When the (100) surface of Hf4PdCd (#12) (d_slab = 17.8 Å) is calculated with PET-MAD-S 1.6 (machine-learned potential), the surface energy per unit area is 2.79 J/m2.

We ran EAM (force field) on the (001) surface of face-centered cubic gold (d_slab = 12.4 Å) and found that its surface energy per unit area is 0.62 J/m2. Experiment gives Au (Fm-3m) a mean surface energy of 1.39 J/m² (at melting point).

We ran RPBE on the (10-10) surface of Mo3CrN4 (#164) (d_slab = 12.2 Å) (remark: doubtful: it includes the strain energy of another functional's geometry) and found that its surface energy per unit area is 1.86 J/m2.

When the (100) surface of CoPd (#59) (d_slab = 6.6 Å) is calculated with LDA (remark: doubtful: it includes the strain energy of another functional's geometry), the surface energy per unit area is 2.58 J/m2.

We ran PET-OMat-S (machine-learned potential) on the (100) surface of MgNi2AgGe2 (#31) (d_slab = 4.0 Å) and found that its surface energy per unit area is 0.92 J/m2.

We ran PBEsol on the (0001) surface of hcp Ru (P63/mmc) (12.7 Å film) and found that its surface energy per unit area is 3.00 J/m2.

When the (100) surface of ZrTi2O (#65) (d_slab = 9.3 Å) is calculated with r2SCAN, the surface energy per unit area is 1.94 J/m2.

When the (110) surface of zinc-blende aluminium phosphide (#216) (d_slab = 7.7 Å) is calculated with r2SCAN (remark: doubtful: it includes the strain energy of another functional's geometry), the surface energy per unit area is 1.04 J/m2.

We ran PBEsol on the (11-20) surface of 1H-CaAlSi (P-6m2) (8.4 Å film) and found that its surface energy per unit area is 1.13 J/m2.

When the (10-10) surface of wurtzite zinc(II) oxide (d_slab = 8.4 Å) is calculated with LDA, the surface energy per unit area is 1.41 J/m2.

When the (010) surface of ordered CaSn0.5Ge0.5 (#38) (d_slab = 9.4 Å) is calculated with PBE, the surface energy per unit area is 0.84 J/m2.

When the (11-20) surface of Ag2In (R-3m) (4.7 Å film) is calculated with MACE-MPA-0 (machine-learned potential), the surface energy per unit area is 0.57 J/m2.

We ran PBE+D3 on the (100) surface of LiBaGaP2 (#119) (d_slab = 7.9 Å) (remark: doubtful: it includes the strain energy of another functional's geometry) and found that its surface energy per unit area is 0.91 J/m2.

We ran LDA on the (010) surface of TiNiGe (#62) (d_slab = 7.4 Å) (remark: doubtful: it includes the strain energy of another functional's geometry) and found that its surface energy per unit area is 2.64 J/m2.

We ran PBE+D3(BJ) on the (111) surface of cubic rubidium selenide (d_slab = 9.2 Å) and found that its surface energy per unit area is 0.23 J/m2.

We ran PW91+U on the (11-20) surface of hexagonal zinc sulphide (d_slab = 5.8 Å) (remark: doubtful: it includes the strain energy of another functional's geometry) and found that its surface energy per unit area is 0.45 J/m2.